Relaxed structures from a DFT study of C on Bi's site in BiSbTe3 (P2/m)

They can include metastable forms and reference structures, such as a clean host or a free molecule. Learned potentials proposed many of the starting structures, and made any amorphous part.

A periodic cell (Bi9CSb10Te30, net moment 1 μB), relaxed in DD-RSH-CAM:
50
Lattice="-7.5259 8.6777 0.0044 5.0161 4.3389 10.3884 2.5098 8.6777 -10.3928" pbc="T T T"
Sb 1.267 10.741 -8.502
Bi -2.41 13.133 -8.41
C -2.485 17.393 -7.096
Te 0.093 8.65 -6.76
Te 0.152 12.934 -6.779
Te 3.976 10.47 -6.678
Te -3.535 15.612 -6.735
Te -1.232 6.502 -3.765
Te -1.205 10.87 -3.754
Te -1.204 15.175 -3.752
Te 2.439 8.684 -3.688
Te 2.446 12.982 -3.71
Te -5.108 13.061 -3.706
Sb -6.33 10.798 -2.194
Bi -2.476 8.683 -2.057
Sb 1.223 15.157 -2.11
Sb 1.227 6.516 -2.013
Sb 1.241 10.841 -2.042
Bi 5.142 12.997 -1.98
Bi -2.467 17.314 -2.033
Bi -2.575 12.936 -1.921
Te -3.782 6.537 -0.074
Te -7.449 8.659 -0.057
Te -0.026 4.362 -0.004
Te 3.725 6.486 0.024
Te -0.005 8.671 -0.011
Te -3.779 10.818 -0.023
Te -0.015 12.983 0.014
Te 0.054 17.365 -0.049
Te 3.794 10.859 0.05
Te 3.776 15.192 0.083
Sb -1.287 6.397 1.844
Sb -1.376 10.901 1.845
Sb 6.289 10.942 1.849
Bi 2.552 4.279 1.987
Sb -1.222 15.25 2.017
Bi 2.453 8.686 2.094
Bi 2.442 13.01 2.081
Te -2.911 8.685 3.498
Te -2.407 13.027 3.638
Te 1.154 6.442 3.703
Te 5.146 8.717 3.657
Te 1.219 15.275 3.734
Te 1.12 10.821 3.755
Te 3.792 6.488 6.576
Te -0.073 13.029 6.621
Te -0.115 8.658 6.659
Te -3.711 10.834 6.652
Bi 2.455 8.737 8.412
Sb -1.275 10.802 8.364

A periodic cell (Bi9CSb10Te30, charge -1), relaxed in DD-RSH-CAM:
50
Lattice="-7.5259 8.6777 0.0044 5.0161 4.3389 10.3884 2.5098 8.6777 -10.3928" pbc="T T T"
Sb 1.35 10.763 -8.48
Bi -2.427 13.162 -8.388
Te 4.003 10.424 -6.796
Te 0.143 12.975 -6.754
Te -3.512 15.653 -6.842
Te 0.129 8.666 -6.748
Te -1.218 6.5 -3.747
Te 2.434 8.664 -3.681
Te -1.202 10.865 -3.743
Te -5.115 13.039 -3.682
Te 2.453 12.983 -3.675
Te -1.214 15.162 -3.721
Bi -2.475 8.682 -2.062
Sb -6.349 10.845 -2.143
Sb 1.225 6.509 -1.983
Sb 1.257 10.84 -1.998
Sb 1.217 15.125 -2.042
Bi -2.485 17.305 -2.012
Bi -2.567 12.923 -1.886
Bi 5.131 13.006 -1.922
Te -3.81 6.559 -0.056
Te -0.02 4.35 -0.001
Te 3.74 6.488 0.02
Te -7.436 8.662 0.001
Te -0.004 8.667 -0.004
Te -3.793 10.802 0.007
Te 0.01 12.987 -0.01
Te 0.036 17.365 -0.022
Te 3.785 10.848 0.052
Te 3.779 15.191 0.056
Sb -1.35 6.496 1.917
Sb -1.429 10.818 1.901
Sb 6.396 10.971 1.889
Bi 2.505 4.251 2.015
Sb -1.226 15.229 2.021
Bi 2.479 8.687 2.111
Bi 2.471 13.008 2.076
C -5.002 8.722 2.567
Te -2.936 8.685 3.472
Te -2.428 12.988 3.648
Te 1.13 6.465 3.725
Te 5.161 8.684 3.669
Te 1.216 15.264 3.734
Te 1.151 10.824 3.757
Te 3.776 6.495 6.62
Te -0.085 13.036 6.649
Te -0.115 8.67 6.682
Te -3.728 10.833 6.661
Sb -1.28 10.804 8.343
Bi 2.434 8.74 8.453
